Mo3SBr3 (R-3) | r2SCAN | crystallographic density Dx: 5.25 g/cc | energy relative to competing phases: 315 meV/atom | crystal binding energy relative to isolated atoms: 3.87 eV atom⁻¹
LiVO3 (P21/c) | r2SCAN | crystallographic density Dx: 2.98 g/cc | energy relative to competing phases: -5 meV/atom | crystal binding energy relative to isolated atoms: 5.48 eV atom⁻¹ [experiment: LiVO3 (C2/c): density = 3.005 g/cm³ (single crystal, Archimedes)]
Sr2Ti2Ta3Fe4Sb5S2 (I-4m2) | r2SCAN | crystallographic density Dx: 7.85 g/cc | crystal binding energy relative to isolated atoms: 4.80 eV atom⁻¹ | DOS(EF): 0.064 per eV per atom
LuS2 (P4/nmm) | r2SCAN+rVV10 | crystallographic density Dx: 7.12 g/cc | energy relative to competing phases: 87 meV/atom | crystal binding energy relative to isolated atoms: 5.42 eV atom⁻¹ | DOS(EF): 0.13 per eV per atom
Sr2NiIr2 (Immm) | r2SCAN | crystallographic density Dx: 9.42 g/cc | energy relative to competing phases: 30 meV/atom | crystal binding energy relative to isolated atoms: 4.74 eV atom⁻¹ | DOS(EF): 0.43 per eV per atom
Sr2NiPdH6 (Fm-3m) | r2SCAN | crystallographic density Dx: 5.49 g/cc | energy relative to competing phases: -2 meV/atom | crystal binding energy relative to isolated atoms: 3.17 eV atom⁻¹ | DOS(EF): 0.16 per eV per atom
Mg2Mo3O8 (P63mc) | r2SCAN | crystallographic density Dx: 5.42 g/cc | energy relative to competing phases: -57 meV/atom | crystal binding energy relative to isolated atoms: 5.74 eV atom⁻¹
PaMgCSb (P4/nmm) | r2SCAN | crystallographic density Dx: 7.62 g/cc | energy relative to competing phases: 30 meV/atom | crystal binding energy relative to isolated atoms: 5.06 eV atom⁻¹
CoAlB4 (Cmmm) | r2SCAN | crystallographic density Dx: 4.41 g/cc | energy relative to competing phases: 214 meV/atom | crystal binding energy relative to isolated atoms: 5.46 eV atom⁻¹ | DOS(EF): 0.28 per eV per atom
CaThTa2O8 (C2) | r2SCAN | crystallographic density Dx: 8.13 g/cc | energy relative to competing phases: 29 meV/atom | crystal binding energy relative to isolated atoms: 7.38 eV atom⁻¹
DyNi4Cd (F-43m) | r2SCAN | crystallographic density Dx: 10.07 g/cc | energy relative to competing phases: -44 meV/atom | DOS(EF): 0.50 per eV per atom
Ga2GeO5 (Imm2) | r2SCAN | crystallographic density Dx: 5.68 g/cc | energy relative to competing phases: 39 meV/atom | crystal binding energy relative to isolated atoms: 4.88 eV atom⁻¹ [experiment: Ga2GeO5 (Pnnm): density = 4.98 g/cm³]
Cu2PdO3 (C2/c) | r2SCAN+U | crystallographic density Dx: 6.86 g/cc | energy relative to competing phases: 2 meV/atom
Li2Pd2H3 (Cmmm) | r2SCAN | crystallographic density Dx: 6.07 g/cc | energy relative to competing phases: 46 meV/atom | crystal binding energy relative to isolated atoms: 2.98 eV atom⁻¹ | DOS(EF): 0.21 per eV per atom
Ti6NbVCN7 (R3m) | r2SCAN | crystallographic density Dx: 5.84 g/cc | crystal binding energy relative to isolated atoms: 6.69 eV atom⁻¹ | DOS(EF): 0.428 per eV per atom
LuBiTe3 (Fddd) | r2SCAN | crystallographic density Dx: 6.97 g/cc | energy relative to competing phases: 29 meV/atom | crystal binding energy relative to isolated atoms: 3.57 eV atom⁻¹